DFT results

When BaSb2N4 (Pnma) is calculated with r²SCAN+rVV10, the theoretical density is 7.49 g/cm^3 and the E_coh is 3.88 eV per atom.
We ran r²SCAN+rVV10 on Ti5Se4S2Cl8 (P3, no. 143) and found that its magnetic moment per atom is 0.00 μB/atom.
We ran r²SCAN+rVV10 on TlBiCdSe3 (R3m) and found that its calculated band gap is 0.88 eV.
We ran r²SCAN on Cs3SbO4 (I-43m, no. 217) and found that its ΔHf is -1.61 eV per atom.
Experimentally, Li2HfO3 (monoclinic, C2/c) has a formation enthalpy of -1774 kJ/mol, or -3.0644 eV/atom (298 K). We ran GGA-PBE on Li2HfO3 (C2/m) and found that its ΔHf is -2.74 eV per atom.
We ran r²SCAN on NaRhGeO4 (P-6, no. 174) and found that its ΔHf is -1.55 eV per atom.
When Cu2PdCl6 (P-31m) is calculated with r²SCAN, the theoretical density is 4.27 g/cm^3, the energy above the convex hull of competing phases is 87 meV atom⁻¹, the E_coh is 2.82 eV per atom and the electronic density of states at the Fermi level N(EF) is 0.28 per eV per atom.
We ran GGA-PBE on Na2MnB2O5 (Aea2) and found that its theoretical density is 2.44 g/cm^3, its energy above the convex hull of competing phases is 44 meV atom⁻¹ and its E_coh is 5.46 eV per atom.
When LiCaP (lithium calcium phosphide) (Pnma, no. 62) is calculated with GGA-PBE, the calculated min. direct gap is 1.33 eV.
When ThCr2Si2-type BaCo2As2 is calculated with r²SCAN, the theoretical density is 6.81 g/cm^3, the E_coh is 4.08 eV per atom and the electronic density of states at the Fermi level N(EF) is 0.594 per eV per atom.
When NbSeI3 (P2/c, no. 13) is calculated with HSE, the calculated band gap is 1.52 eV.
We ran r²SCAN on AgBi2CuSe4 (silver bismuth copper selenide) (Imma, no. 74) and found that its cell volume per atom is 23.7 Å³ per atom.